Computed values

compound, symmetry, theory, mean atomic volume [A^3/atom]
Y2Zr3Si3, Cmcm, r2SCAN, 21.2
Cd3I2, P-3m1, r2SCAN+rVV10, 37.4
NaAg2TaSe4, I-42m, r2SCAN+rVV10, 24.7
NaYTe2, R-3m, r2SCAN+rVV10, 31.3
YZnAsO, P4/nmm, r2SCAN, 17.2
AcBeSi, I4_1md, r2SCAN, 22.4
NaHf4Tc3Au2, P4/mmm, r2SCAN, 18.6
kyanite-type Al2GeO5, -, r2SCAN, 9.7